DFT results

- gallium iron oxide (P6₃/mmc, #194): DFT-PBEsol strong-absorption onset (α = 10 μm⁻¹) 1.654 eV, reflectance at 589 nm 24.34 %, real refractive index (589 nm) 2.599, 589 nm extinction coefficient 0.888, real refractive index (193 nm) 1.419, 193 nm extinction coefficient 0.600
- auric chloride (P2₁/c, #14), [001], [010] shear strain component = +4.5%: rev-vdW-DF2 strong-absorption onset (α = 10 μm⁻¹) 1.532 eV, reflectance at 589 nm 28.50 %, real refractive index (589 nm) 2.245, 589 nm extinction coefficient 1.425, real refractive index (193 nm) 2.013, 193 nm extinction coefficient 0.275
- Ba₃Al₂O₆ (I4/mmm, #139): r2SCANh strong-absorption onset (α = 10 μm⁻¹) 5.190 eV, reflectance at 589 nm 10.14 %, real refractive index (589 nm) 1.935, 589 nm extinction coefficient 0.000, real refractive index (193 nm) 2.199, 193 nm extinction coefficient 0.293 [observed: Ba3Al2O6 (Pa-3): refractive index = 1.735 (at 589 nm)]
- CaSnO3 (R-3), +1.5% shear strain between [1-100] and [11-20]: M08-SO strong-absorption onset (α = 10 μm⁻¹) 7.833 eV, reflectance at 589 nm 6.751 %, real refractive index (589 nm) 1.702, 589 nm extinction coefficient 0.000, real refractive index (193 nm) 1.875, 193 nm extinction coefficient 0.000
- Ba₂AgLiTe₂F₂ (P-4m2, #115), [001], [100] shear strain component = +2.25%: evGW@r2SCAN strong-absorption onset (α = 10 μm⁻¹) 4.316 eV, reflectance at 589 nm 14.84 %, real refractive index (589 nm) 2.253, 589 nm extinction coefficient 0.000, real refractive index (193 nm) 2.355, 193 nm extinction coefficient 1.960
- chalcopyrite magnesium silicon arsenide, biaxially strained by -4.5% in the (100) plane: SCAN strong-absorption onset (α = 10 μm⁻¹) 2.587 eV, reflectance at 589 nm 31.08 %, real refractive index (589 nm) 3.519, 589 nm extinction coefficient 0.014, real refractive index (193 nm) 1.665, 193 nm extinction coefficient 2.472
- CdAs2 (I4122): mBEEF strong-absorption onset (α = 10 μm⁻¹) 1.824 eV, reflectance at 589 nm 42.31 %, real refractive index (589 nm) 4.552, 589 nm extinction coefficient 0.857, real refractive index (193 nm) 1.292, 193 nm extinction coefficient 2.234
- Cd₂ZnSe₂Te (P3m1, #156): DFT-HSE06 strong-absorption onset (α = 10 μm⁻¹) 3.006 eV, reflectance at 589 nm 21.94 %, real refractive index (589 nm) 2.747, 589 nm extinction coefficient 0.188, real refractive index (193 nm) 1.785, 193 nm extinction coefficient 2.072
- Cs₂AgSbF₆ (Fm-3m, #225), at the lattice parameters of Cs₂KSbF₆: PBE0 strong-absorption onset (α = 10 μm⁻¹) 4.899 eV, reflectance at 589 nm 5.939 %, real refractive index (589 nm) 1.645, 589 nm extinction coefficient 0.000, real refractive index (193 nm) 1.775, 193 nm extinction coefficient 0.763
- hafnium germanate (Cmmm, #65), biaxially strained by -1.2% in the (100) plane: DFT-r2SCAN strong-absorption onset (α = 10 μm⁻¹) 5.621 eV, reflectance at 589 nm 12.45 %, real refractive index (589 nm) 2.090, 589 nm extinction coefficient 0.000, real refractive index (193 nm) 2.749, 193 nm extinction coefficient 0.663
- Ba₃Mg₂Cu₂As₄ (P-3m1, #164): DFT-r2SCAN strong-absorption onset (α = 10 μm⁻¹) 1.754 eV, reflectance at 589 nm 39.66 %, real refractive index (589 nm) 3.863, 589 nm extinction coefficient 1.400, real refractive index (193 nm) 1.279, 193 nm extinction coefficient 2.031
- akimotoite (MgSiO3) (R-3), +3% biaxial strain in the (11-20) plane: TASK strong-absorption onset (α = 10 μm⁻¹) 9.114 eV, reflectance at 589 nm 5.431 %, real refractive index (589 nm) 1.608, 589 nm extinction coefficient 0.000, real refractive index (193 nm) 1.711, 193 nm extinction coefficient 0.000 [observed: unstrained MgSiO3 (enstatite (orthorhombic)): refractive index = 1.65 (at 589 nm, single value)]
- CaNbVO₆ (Cm, #8), [010], [100] shear strain component = +4.5%: Hartree-Fock strong-absorption onset (α = 10 μm⁻¹) 12.51 eV, reflectance at 589 nm 6.277 %, real refractive index (589 nm) 1.669, 589 nm extinction coefficient 0.000, real refractive index (193 nm) 1.741, 193 nm extinction coefficient 0.000
- Ga₂Al₂NAs₃ (P-4m2, #115), biaxially strained by +2.25% in the (001) plane: DFT-PBEsol strong-absorption onset (α = 10 μm⁻¹) 1.426 eV, reflectance at 589 nm 31.84 %, real refractive index (589 nm) 3.410, 589 nm extinction coefficient 0.750, real refractive index (193 nm) 1.274, 193 nm extinction coefficient 2.590
- copper aluminium disulphide (P1, #1): DFT-r2SCAN strong-absorption onset (α = 10 μm⁻¹) 2.986 eV, reflectance at 589 nm 22.08 %, real refractive index (589 nm) 2.771, 589 nm extinction coefficient 0.063, real refractive index (193 nm) 2.876, 193 nm extinction coefficient 1.295 [observed: CuAlS2 (chalcopyrite, I-42d): refractive index = 2.4]
- Al₃B₃N₃SbP₂ (P31m, #157), biaxially strained by -0.75% in the (0001) plane: TASK strong-absorption onset (α = 10 μm⁻¹) 3.268 eV, reflectance at 589 nm 23.31 %, real refractive index (589 nm) 2.865, 589 nm extinction coefficient 0.078, real refractive index (193 nm) 2.312, 193 nm extinction coefficient 1.557
- magnesium antimonate (C2/m, #12): DFT-HSE06 strong-absorption onset (α = 10 μm⁻¹) 4.688 eV, reflectance at 589 nm 9.491 %, real refractive index (589 nm) 1.891, 589 nm extinction coefficient 0.000, real refractive index (193 nm) 1.966, 193 nm extinction coefficient 0.477 [observed: MgSb2O6 (bystromite, P42/mnm): refractive index = 1.885 (at 589 nm)]
- Ag₅F₄I (I4/m, #87): DFT-r2SCAN strong-absorption onset (α = 10 μm⁻¹) 2.849 eV, reflectance at 589 nm 17.71 %, real refractive index (589 nm) 2.449, 589 nm extinction coefficient 0.091, real refractive index (193 nm) 1.554, 193 nm extinction coefficient 0.887
- chalcopyrite CdGeP2 (I-42d), +2.4% biaxial strain in the (110) plane: DFT (LDA) strong-absorption onset (α = 10 μm⁻¹) 1.563 eV, reflectance at 589 nm 43.29 %, real refractive index (589 nm) 3.906, 589 nm extinction coefficient 1.866, real refractive index (193 nm) 1.229, 193 nm extinction coefficient 2.441 [observed: unstrained CdGeP2 (chalcopyrite, I-42d): refractive index = 3.15 (at 10600 nm)]
- spinel trisilicon tetranitride: revTPSS strong-absorption onset (α = 10 μm⁻¹) 5.790 eV, reflectance at 589 nm 16.15 %, real refractive index (589 nm) 2.344, 589 nm extinction coefficient 0.000, real refractive index (193 nm) 3.056, 193 nm extinction coefficient 0.356 [observed: Si3N4 (amorphous): refractive index = 2.05 (298 K)]
- MgAg₂GeSe₄ (P1, #1): DFT-r2SCAN strong-absorption onset (α = 10 μm⁻¹) 1.690 eV, reflectance at 589 nm 23.82 %, real refractive index (589 nm) 2.699, 589 nm extinction coefficient 0.699, real refractive index (193 nm) 2.278, 193 nm extinction coefficient 1.810
- LiBaAgHfS₄ (P-42c, #112): DFT-r2SCAN strong-absorption onset (α = 10 μm⁻¹) 3.019 eV, reflectance at 589 nm 19.51 %, real refractive index (589 nm) 2.582, 589 nm extinction coefficient 0.006, real refractive index (193 nm) 2.011, 193 nm extinction coefficient 1.551
- epsilon-molybdic anhydride, -1.5% biaxial (001) strain at constant perpendicular cell length: MS-B86bl strong-absorption onset (α = 10 μm⁻¹) 3.202 eV, reflectance at 589 nm 22.03 %, real refractive index (589 nm) 2.769, 589 nm extinction coefficient 0.000, real refractive index (193 nm) 1.554, 193 nm extinction coefficient 1.255 [observed: unstrained MoO3 (Pnma): refractive index = 2.3]
- As₄GeS₈ (F-43m, #216), external pressure of 4.5 GPa: rSCAN strong-absorption onset (α = 10 μm⁻¹) 1.866 eV, reflectance at 589 nm 40.05 %, real refractive index (589 nm) 4.247, 589 nm extinction coefficient 0.897, real refractive index (193 nm) 1.716, 193 nm extinction coefficient 2.199